Computed values

[r2SCAN+rVV10] cubic TiW (100) [bcc (100)] on an orthorhombic TiSi (001) substrate, lattice match 4: ideal work of separation = 4.03 J m-2, shortest interatomic distance across the interface = 2.43 Å, contact potential difference Φ(TiW) − Φ(TiSi) = -0.0498 eV
[r2SCAN+rVV10] P63/mmc PtSn(10-10) on P-3m1 La2O2Se(01-11): shortest interatomic distance across the interface = 2.10 Å, interface dipole = 1.07 eV
[r2SCAN+rVV10] cubic pyrochlore Ca2Ta2O7 (100) on a cubic CaTe (100) substrate: ideal work of separation = 0.730 J m-2, shortest interatomic distance across the interface = 2.15 Å, interface dipole = 0.616 eV
[r2SCAN+rVV10] orthorhombic Na2PtO2 (011) on a rhombohedral CaSnF6 (11-20) substrate, lattice match 2: ideal work of separation = 0.791 J m-2, shortest interatomic distance across the interface = 2.03 Å, interface dipole = -1.68 eV
[r2SCAN+rVV10] Cmc21 Ge2ON2(110) on Fd-3m Si(110): ideal work of separation = 2.22 J m-2, shortest interatomic distance across the interface = 1.73 Å, interface dipole = -0.143 eV
[r2SCAN+rVV10] cubic Co2MnSi (110) on an orthorhombic Sb2S3 (100) substrate (remark: this method failed a lab check: work of separation): ideal work of separation = 1.96 J m-2
[r2SCAN+rVV10] Fd-3m TiW(110) [bcc (110)] on P-4m2 CdZnTe2(100) [zincblende (110)]: shortest interatomic distance across the interface = 2.58 Å, interface dipole = 0.728 eV
[r2SCAN+rVV10 with HSE06 band edges] Fdd2 Sr3As4(110) on Cmcm SnSe(010): valence band offset E_v(Sr3As4) − E_v(SnSe) = -0.419 eV, conduction band offset E_c(Sr3As4) − E_c(SnSe) = 0.222 eV